DFT results

## SrNiPdBi<sub>2</sub> (P2<sub>1</sub>/m, no. 11)
r²SCAN results
E<sub>f</sub>: -0.49 eV/atom

## Hf5AuSn3 (P63/mcm), no spin
r²SCAN results
E<sub>f</sub>: -0.47 eV/atom

## LiMn<sub>10</sub>O<sub>20</sub> (C2/c, no. 15)
r2SCAN+U results
E<sub>f</sub>: -1.83 eV/atom

## TlY4S3 (P63/mmc)
r²SCAN results
E<sub>f</sub>: -1.82 eV/atom

## KFe<sub>4</sub>Si<sub>3</sub>O<sub>12</sub> (P1, no. 1)
r2SCAN+U results
E<sub>f</sub>: -2.35 eV/atom

## LiSm2OsO6 (P21/c)
r²SCAN results
E<sub>f</sub>: -2.71 eV/atom

## CaMnSi2O6 (C2/c)
HSE06 results
E<sub>f</sub>: -2.84 eV/atom
expt.: formation enthalpy = -2947.2 kJ/mol (clinopyroxene, 298 K)

## Ba<sub>2</sub>GaGe (Amm2, no. 38)
r²SCAN results
E<sub>f</sub>: -0.59 eV/atom

## Fe<sub>3</sub>O<sub>2</sub>(O<sub>2</sub>)<sub>3</sub> (R-3m, no. 166)
r2SCAN+U results
E<sub>f</sub>: -0.90 eV/atom

## Zr2CuGe4 (Amm2)
r²SCAN results
E<sub>f</sub>: -0.34 eV/atom

## monoclinic copper(II) oxide (C2/c, no. 15)
r2SCAN+U results
E<sub>f</sub>: -0.80 eV/atom
expt.: formation enthalpy = -157 kJ/mol (298 K)

## Ag2HgSnTeSe3 (Cm)
r²SCAN results
E<sub>f</sub>: -0.26 eV/atom

## beta-lithium sulphate (P2<sub>1</sub>/c, no. 14)
r²SCAN results
E<sub>f</sub>: -2.04 eV/atom
expt.: formation enthalpy = -1434.4 kJ/mol (298 K)

## Fe<sub>5</sub>Al<sub>6</sub> (I4/mmm, no. 139)
r²SCAN results
E<sub>f</sub>: -0.20 eV/atom

## Ba<sub>3</sub>RuO<sub>6</sub> (R-3, no. 148)
r²SCAN results
E<sub>f</sub>: -2.22 eV/atom

## AgCuGa<sub>2</sub>Se<sub>4</sub> (I-42m, no. 121)
HSE06 results
E<sub>f</sub>: -0.58 eV/atom